Simulation summary

Calculations on trigonal SnSi3 (P3m1) (uniaxial [1-100] strain of +1.2%) with r²SCAN yield an average lateral strain of -0.216 %.
Calculations on trigonal NbW2Mo3C6 (P3m1) (uniaxial [11-20] strain of +3%) with r²SCAN yield an average lateral strain of -0.729 %.
With GGA-PBEsol, we obtain for trigonal HfSiC2 (P3m1) (uniaxial [0001] strain of +1%) an average lateral strain of -0.330 %.
Calculations on hexagonal Ta2WN3 (P-6) (uniaxial [0001] strain of -0.75%) with GGA-PBE yield an average lateral strain of 0.209 %.
Calculations on trigonal K4SbTaO6 (P3) (uniaxial [0001] strain of -1.5%) with GGA-PBE yield an average lateral strain of 0.028 %.
With r²SCAN, we obtain for hexagonal Ti4CoAlN2 (P-6m2) (uniaxial [0001] strain of -1.5%) an average lateral strain of 0.358 %.
Calculations on MgZn2O3 (P3m1) (-1% uniaxial strain along [1-100]) with GGA-PBEsol yield an average lateral strain of 0.364 %.
With GGA-PBEsol, we obtain for InGaAl2P4 (R3m) (+1.5% uniaxial strain along [0001]) an average lateral strain of -0.322 %.
With GGA-PBE, we obtain for trigonal Ti2NbN3 (P-3m1) (uniaxial [0001] strain of -0.75%) an average lateral strain of 0.238 %.
With GGA-PBEsol, we obtain for K2W3O9 (P-3m1) (-1.5% uniaxial strain along [11-20]) an average lateral strain of 0.439 %.
With r²SCAN, we obtain for tetragonal BaFe2PAs (I4mm) (uniaxial [110] strain of +2.4%) an average lateral strain of -0.666 %.
With GGA-PBE, we obtain for trigonal Mg3SSe2 (P3m1) (uniaxial [11-20] strain of -1.5%) an average lateral strain of 0.489 %.
Calculations on trigonal Ge3C (P3m1) (uniaxial [11-20] strain of -0.8%) with GGA-PBEsol yield an average lateral strain of 0.228 %.
With GGA-PBEsol, we obtain for L10 PdZn (P4/mmm) (uniaxial [001] strain of -0.8%) an average lateral strain of 0.332 %.
With GGA-PBEsol, we obtain for Ti4Al2CN (P-3m1) (-1.5% uniaxial strain along [1-100]) an average lateral strain of 0.300 %.
Calculations on hexagonal ScAl3C3 (P63/mmc) (uniaxial [0001] strain of +0.5%) with GGA-PBEsol yield an average lateral strain of -0.073 %.
With GGA-PBEsol, we obtain for rhombohedral NaAg4Sb2 (R-3m) (uniaxial [1-100] strain of +3%) an average lateral strain of -1.280 %.
With GGA-PBEsol, we obtain for hexagonal LiIO3 (P63) (uniaxial [0001] strain of +2%) an average lateral strain of -0.175 %.
Calculations on CaCuP (P63/mmc) (-3% uniaxial strain along [0001]) with r²SCAN yield an average lateral strain of 0.499 %.
Calculations on trigonal HfTaS3Se (P3m1) (uniaxial [1-100] strain of -1.5%) with PBE+D3(BJ) yield an average lateral strain of 0.261 %.
With GGA-PBEsol, we obtain for trigonal FeCoNi (P3m1) (uniaxial [0001] strain of -1%) an average lateral strain of 0.249 %.
Calculations on hexagonal Fe2SeTe (P-6m2) (uniaxial [1-100] strain of +1.5%) with GGA-PBEsol yield an average lateral strain of -0.407 %.
With GGA-PBE, we obtain for trigonal InGa2PAs2 (P3m1) (uniaxial [1-100] strain of -2.4%) an average lateral strain of 0.594 %.
With GGA-PBEsol, we obtain for tetragonal NaLaTi2O6 (P4/mmm) (uniaxial [110] strain of -1.6%) an average lateral strain of 0.444 %.